{"formula": "trigonal yttrium aluminum silicide YAlSi2(10-11)", "sg": "P-3m1", "case": "6.7 Å thick film", "xc": "HSE06", "work function [eV]": 4.34}
{"formula": "triclinic strontium lanthanum copper selenide SrLaCuSe3", "sg": "P-1", "case": "neutral Cu-site vacancy (V_{Cu}), 36-atom supercell, referenced to the pure elements", "xc": "PBEsol", "remark": "doubtful: it relaxed to a cell whose proportions differ from the given one's by over 8%", "defect formation energy [eV]": 0.75}
{"formula": "monoclinic Ba-Zn-Ga compound Ba3Zn4Ga2", "sg": "C2/m", "case": "neutral Ga-site vacancy (V_{Ga}), 27-atom supercell, referenced to the pure elements", "xc": "r2SCAN+SOC", "remark": "doubtful: it includes the strain energy of another functional's geometry", "defect formation energy [eV]": 1.05}
{"formula": "orthorhombic strontium scandium copper telluride SrScCuTe3", "sg": "Cmcm", "case": "neutral Cu-site vacancy (V_{Cu}), 36-atom supercell, referenced to the pure elements", "xc": "MACE-MPA-0 (machine-learned potential)", "defect formation energy [eV]": 0.11}
{"formula": "orthorhombic magnesium zirconium titanium oxide MgZrTiO5", "sg": "Cmc21", "xc": "GW (G0W0 from r2SCAN)", "computed widest gap near the Fermi level [eV]": 5.604, "computed gap between filled and empty levels [eV]": 5.604}
{"formula": "tetragonal lanthanum titanium aluminum germanide LaTiAlGe2", "sg": "I-4m2", "xc": "PBEsol", "density of states within about 0.2 eV of the Fermi level [states/eV per atom]": 0.705, "shear modulus (Hill average) [GPa]": 51.45, "Young's modulus (Hill average) [GPa]": 130.3, "elastic constant C11 [GPa]": 149.6, "elastic constant C12 [GPa]": 77.85, "elastic constant C13 [GPa]": 58.54}
{"formula": "tetragonal Ba-Sr-Pd-Sn compound Ba2SrPd4Sn3", "sg": "P-4m2", "case": "neutral Pd-site vacancy (V_{Pd}) (site 3 of 3), supercell of 30 atoms", "xc": "PBEsol", "density of states within about 0.4 eV of the Fermi level [states/eV per atom]": 0.657}
{"formula": "hexagonal MgRh6SiAs3", "sg": "P-6m2", "case": "neutral antisite Mg on the As sublattice (Mg_{As}), 33-atom supercell, referenced to the pure elements", "xc": "r²SCAN", "defect formation energy [eV]": 1.04}